When Na4AgF5 (space group Immm) is calculated with r²SCAN with HSE06 band edges (remark: only lower bounds), the n-type doping limit below the CBM is 2.44 eV.
We ran r²SCAN with HSE06 band edges on a missing Zr atom in Ag2ZrSe2O6F2 (space group Cmce) (remark: further charges may be stable) and found that its transition level (3-/4-) above E_v is 2.59 eV and its transition level (3-/4-) below E_c is 1.16 eV.
When a single cobalt impurity atom in chromium nickel phosphide (CrNiP) (space group Pnma) is calculated with r2SCAN meta-GGA (remark: it replaces Ni; with a chemical potential of -0.69 eV for the replaced atom), the enthalpy of dissolution of the solute from its elemental form is -0.45 eV.
When the (10-11) NiAs-type niobium monosulfide surface (space group P63/mmc) (top layer half a layer of Nb, then S) is calculated with r2SCAN meta-GGA, the direction-averaged surface stress (tensile positive) is 0.0 N/m.